DFT results

compound  symmetry  system  method  remark  result
Co₇Ti₄Ge₃Si₃  R3m  -3% (0001) biaxial strain  r²SCAN  doubtful  elastic strain energy 32.71 meV/atom
Cu₄Zr₃Ge₂  P6̄2m  under uniaxial strain of +1% in the [11̄00] direction  PBEsol  -  mean strain normal to the load axis -0.301 %